Formula	Case	Theory	Remark	Result
Si(111) with one H bonded to every outermost Si atom	etch step (*Si)GeH3 + HCl(g) → *SiH + GeH3Cl(g) (HCl breaking the last Ge-Si back bond), 1.15 nm² slab cell	transition-state theory on HSE06-D3(BJ)//r2SCAN+rVV10	r2SCAN+rVV10 missed its lab check on barriers	log10 of the rate of crossing the barrier in s⁻¹ (from the gas at 1 Torr, per free site, 25 °C) -22.7; log10 of the rate of crossing the barrier in s⁻¹ (from the gas at 1 Torr, per free site, 250 °C) -11.9; log10 of the rate of crossing the barrier in s⁻¹ (from the gas at 1 Torr, per free site, 600 °C) -6.1; log10 of the rate constant of crossing the barrier in s⁻¹ (from the adsorbed state, 25 °C) -16.4; log10 of the rate constant of crossing the barrier in s⁻¹ (from the adsorbed state, 250 °C) -4.6
hydroxylated (101) surface of α-cristobalite SiO2 with 4.9 single silanol groups nm⁻²	etch step (*NH)(*O)2SiF + HF(g) → (*O)2SiF2···*NH2 (HF adding across the Si-N back bond; NH in place of one of the site's O neighbours), 1.63 nm² slab cell	transition-state theory on ωB97M-V//r2SCAN+rVV10	r2SCAN+rVV10 missed its lab check on barriers	log10 of the rate of crossing the barrier in s⁻¹ (from the gas at 1 Torr, per free site, 25 °C) -9.0; log10 of the rate of crossing the barrier in s⁻¹ (from the gas at 1 Torr, per free site, 250 °C) -4.1; log10 of the rate of crossing the barrier in s⁻¹ (from the gas at 1 Torr, per free site, 600 °C) -1.5; log10 of the rate constant of crossing the barrier in s⁻¹ (from the adsorbed state, 25 °C) -5.1; log10 of the rate constant of crossing the barrier in s⁻¹ (from the adsorbed state, 250 °C) 2.4; log10 of the rate constant of crossing the barrier in s⁻¹ (from the adsorbed state, 600 °C) 6.4